Simulation summary

- SiC (silicon carbide) [No. 186], Si primary knock-on atom (PKA), 4H polytype, on one of the polytype's inequivalent sites, bonded to 4 C, 192-atom cell at 0 K, kicked along [1 -0.61 -0.39 0.7], 33° from pointing at a bonded neighbour, on a line that passes 0.7 Å from the Si atom 3.0 Å ahead: r2SCAN molecular dynamics (remark: not checked against measurements; from the kinematics of one head-on collision with a free atom) kinematic threshold energy E<sub>th</sub> of incident H ions for any lasting lattice damage 579 eV, kinematic threshold energy E<sub>th</sub> of incident He ions for any lasting lattice damage 177 eV, kinematic threshold energy E<sub>th</sub> of incident B ions for any lasting lattice damage 96.5 eV, kinematic threshold energy E<sub>th</sub> of incident F ions for any lasting lattice damage 80.5 eV, kinematic threshold energy E<sub>th</sub> of incident Ar ions for any lasting lattice damage 79.9 eV, kinematic threshold energy E<sub>th</sub> of incident As ions for any lasting lattice damage 97.7 eV
- MoS2, recoiling S atom, 2H polytype, bonded to 3 Mo, 150-atom cell at 0 K, at r2SCAN+rVV10's lattice, kicked about 3° off [0001], 47° from pointing at a bonded neighbour, on a line that passes 0.2 Å from the S atom 3.1 Å ahead: r2SCAN molecular dynamics (remark: not checked against measurements; from the kinematics of one head-on collision with a free atom) kinematic threshold energy E<sub>th</sub> of incident H ions for any lasting lattice damage 263 eV, kinematic threshold energy E<sub>th</sub> of incident He ions for any lasting lattice damage 78.8 eV, kinematic threshold energy E<sub>th</sub> of incident B ions for any lasting lattice damage 41.2 eV, kinematic threshold energy E<sub>th</sub> of incident F ions for any lasting lattice damage 33.3 eV, kinematic threshold energy E<sub>th</sub> of incident Ar ions for any lasting lattice damage 31.5 eV, kinematic threshold energy E<sub>th</sub> of incident As ions for any lasting lattice damage 37.0 eV
- BN (boron nitride) [No. 216], N primary knock-on atom (PKA), bonded to 4 B, 184-atom cell at 0 K, kicked about 3° off [-1-1-1], 3° from pointing at a bonded neighbour, on a line that passes 0.1 Å from the B atom 1.6 Å ahead: r2SCAN molecular dynamics (remark: not checked against measurements; from the kinematics of one head-on collision with a free atom) kinematic threshold energy E<sub>th</sub> of incident H ions for any lasting lattice damage 371 eV, kinematic threshold energy E<sub>th</sub> of incident He ions for any lasting lattice damage 135 eV, kinematic threshold energy E<sub>th</sub> of incident B ions for any lasting lattice damage 94.6 eV, kinematic threshold energy E<sub>th</sub> of incident F ions for any lasting lattice damage 95.2 eV, kinematic threshold energy E<sub>th</sub> of incident Ar ions for any lasting lattice damage 121 eV, kinematic threshold energy E<sub>th</sub> of incident As ions for any lasting lattice damage 175 eV
- Sb<sub>2</sub>Te<sub>3</sub> (antimony telluride), Te primary knock-on atom (PKA), tetradymite structure, bonded to 3 Sb, 140-atom cell at 0 K, at r2SCAN+rVV10's lattice, kicked about 3° off [000-1], 121° from pointing at a bonded neighbour, on a line that passes 2.2 Å from the Sb atom 4.8 Å ahead: r2SCAN molecular dynamics (remark: not checked against measurements; from the kinematics of one head-on collision with a free atom) kinematic threshold energy E<sub>th</sub> of incident H ions for any lasting lattice damage 334 eV, kinematic threshold energy E<sub>th</sub> of incident He ions for any lasting lattice damage 88.2 eV, kinematic threshold energy E<sub>th</sub> of incident B ions for any lasting lattice damage 36.1 eV, kinematic threshold energy E<sub>th</sub> of incident F ions for any lasting lattice damage 23.0 eV, kinematic threshold energy E<sub>th</sub> of incident Ar ions for any lasting lattice damage 14.3 eV, kinematic threshold energy E<sub>th</sub> of incident As ions for any lasting lattice damage 11.2 eV